{"compound": "KGeBi", "space_group": "P63mc, no. 186", "method": "GAM", "E_f [eV atom⁻¹]": -0.10}
{"compound": "brannerite-type CdV2O6", "space_group": "C2/m, no. 12", "method": "B3LYP", "calculated energy band gap [eV]": 3.79}